Formula	Symmetry	System	Functional	Remark	Defect formation energy [eV]
Mg14InBi	P4/mmm, no. 123	neutral missing Mg atom (site 5 of 5), 32-atom supercell, referenced to the pure elements	LDA	doubtful: it includes the strain energy of another functional's geometry	0.70
K2PdF3Cl	Amm2	neutral Cl-on-Pd antisite, 28-atom cell, from the pure elements	vdW-DF	doubtful: it includes the strain energy of another functional's geometry	2.15
Co2PtNi2Al3	Cmmm, no. 65	neutral antisite Ni on the Pt sublattice, 32-atom supercell, referenced to the pure elements	optB86b-vdW	doubtful: it includes the strain energy of another functional's geometry	0.26
Ba3YNb2O9	P-3m1, no. 164	neutral Y interstitial, 30-atom supercell, referenced to the pure elements	optB88-vdW	doubtful: it includes the strain energy of another functional's geometry	6.20
In3Ga5N8	Pm	neutral Ga vacancy (site 4 of 5), 32-atom cell, from the pure elements	PBEsol+D3	doubtful: it includes the strain energy of another functional's geometry	7.65
BaCoS2O8	C2/m, no. 12	neutral He at an interstitial site, 36-atom supercell, referenced to the pure elements	HSE06	doubtful: it includes the strain energy of another functional's geometry	0.23
Sc3Ir2CoSn3	P-62m, no. 189	neutral missing Sn atom, 27-atom supercell, referenced to the pure elements	r2SCAN+rVV10	doubtful: it includes the strain energy of another functional's geometry	3.07
ZrPdAs	P63/mmc, no. 194	neutral missing Zr atom (site 1 of 2), 36-atom supercell, referenced to the pure elements	PBEsol	-	2.66
NaAlP2Se6	-	neutral antisite Al on the Na sublattice in a sheet, 40-atom supercell, referenced to the pure elements	HSE06	doubtful: it includes the strain energy of another functional's geometry	3.01
NaSr2RuO6	P21/c, no. 14	neutral missing O atom (site 2 of 3), 40-atom supercell, referenced to the pure elements	r2SCAN+rVV10	doubtful: it includes the strain energy of another functional's geometry	0.15
Mg3HfZr12	P4/mmm	neutral Hf-on-Mg antisite (site 2 of 2), 32-atom cell, from the pure elements	HSE06	doubtful: it includes the strain energy of another functional's geometry	0.20
AuAg14Zn	Amm2, no. 38	neutral H at an interstitial site, 32-atom supercell, referenced to the pure elements	vdW-DF2	doubtful: it includes the strain energy of another functional's geometry	1.34
Cs2AuSb	Cmcm, no. 63	neutral missing Sb atom, 32-atom supercell, referenced to the pure elements	LDA	doubtful: it includes the strain energy of another functional's geometry	3.13
Nb2Mo2S7Se	P3m1, no. 156	neutral missing S atom (site 6 of 7), 36-atom supercell, referenced to the pure elements	TM	doubtful: it includes the strain energy of another functional's geometry	3.52
MgCd5S2Te4	P1, no. 1	neutral missing Te atom (site 2 of 4), 24-atom supercell, referenced to the pure elements	PBEsol	-	2.02
Ba2Pd6BAs	C2/m, no. 12	neutral H at an interstitial site, 30-atom supercell, referenced to the pure elements	HSE06	doubtful: it includes the strain energy of another functional's geometry	-0.03